DFT results

compound	space group	functional	remark	result
PbGe5	P-4m2	hybrid DFT (HSE06)	-	min. optical phonon freq. at Γ (imag. as negative) 29.32 cm-1
Co5Ti4W	P4/mmm	hybrid DFT (HSE06)	-	calculated VBM–CBM gap 0.0 eV
AlBeInSe4	I-4	PET-OMat-S (machine-learned potential)	without LO-TO splitting	highest phonon wavenumber at q = 0 (without LO–TO splitting) 479 cm-1
Al3Pt2	I4/mmm	AM05+SOC	-	DOS within ~0.2 eV of E_F 0.254 states/eV per atom